Computed values

When the B_Mg–B_Mg pair in periclase (MgO) (charge +2, Ci symmetry, atom: one of the defect's two B, with 3 O and 3 Mg as neighbours) is calculated with r2SCAN meta-GGA, the on-site force constant (stiffest axis, with all other atoms held) is 45.3 eV/Å², the on-site force constant (middle axis, with all other atoms held) is 38.8 eV/Å² and the on-site force constant (softest axis, with all other atoms held) is 17.6 eV/Å². When the Cl_C–Sc_Si pair in 4H-SiC (4H polytype, charge -2, C1 symmetry, atom: the defect's Cl, with 3 Si and 1 Sc as neighbours) is calculated with r2SCAN meta-GGA, the on-site force constant (stiffest axis, with all other atoms held) is 17.3 eV/Å², the on-site force constant (middle axis, with all other atoms held) is 12.1 eV/Å² and the on-site force constant (softest axis, with all other atoms held) is 7.09 eV/Å². We ran r2SCAN meta-GGA on the C_O–La_Hf pair in ferroelectric orthorhombic HfO2 (charge +1, at a 4-fold site of O, C1 symmetry, atom: the defect's C, with 2 O, 3 Hf and 1 La as neighbours) and found that its on-site force constant (stiffest axis, with all other atoms held) is 27.2 eV/Å², its on-site force constant (middle axis, with all other atoms held) is 19.5 eV/Å² and its on-site force constant (softest axis, with all other atoms held) is 12.0 eV/Å². We ran r2SCAN meta-GGA on the N_O–v_La pair in hexagonal La2O3 (P-3m1) (charge +4, at a 4-fold site of O, C1 symmetry, atom: the defect's N, with 3 O and 2 La as neighbours) and found that its on-site force constant (stiffest axis, with all other atoms held) is 79.1 eV/Å², its on-site force constant (middle axis, with all other atoms held) is 66.2 eV/Å² and its on-site force constant (softest axis, with all other atoms held) is 25.4 eV/Å². When Ge on Ga's site next to Mg on Ga's site in wurtzite GaN (P63mc) (charge 0, C1 symmetry, atom: the defect's Mg, with 4 N as neighbours) is calculated with r2SCAN meta-GGA, the on-site force constant (stiffest axis, with all other atoms held) is 14.9 eV/Å², the on-site force constant (middle axis, with all other atoms held) is 13.8 eV/Å² and the on-site force constant (softest axis, with all other atoms held) is 12.6 eV/Å². We ran r2SCAN meta-GGA on the N_C–N_C pair in C (Fd-3m) (charge +1, D3d symmetry, atom: one of the defect's two N, with 3 C as neighbours) and found that its on-site force constant (stiffest axis, with all other atoms held) is 44.5 eV/Å², its on-site force constant (middle axis, with all other atoms held) is 44.1 eV/Å² and its on-site force constant (softest axis, with all other atoms held) is 30.5 eV/Å². We ran r2SCAN meta-GGA on the B_Al–Mg_Al pair in w-AlN (charge 0, Cs symmetry, atom: the defect's B, with 3 N as neighbours) and found that its on-site force constant (stiffest axis, with all other atoms held) is 32.4 eV/Å², its on-site force constant (middle axis, with all other atoms held) is 24.7 eV/Å² and its on-site force constant (softest axis, with all other atoms held) is 17.1 eV/Å².